Computed values

According to LDA, an arsenic-for-oxygen substitution (next to 1 Al and 2 Nb) in AlNbO<sub>4</sub> (space group Cmmm) (1-in-16 replacement) has a calculated widest gap near the Fermi level of 0.603 eV and a calculated gap between filled and empty levels of 0.050 eV. According to PBEsol, neutral interstitial oxygen in body-centered tetragonal ZnO (biaxially strained by +3% in the (001) plane, supercell of 32 atoms, oxygen-rich) has a formation energy of 1.17 eV.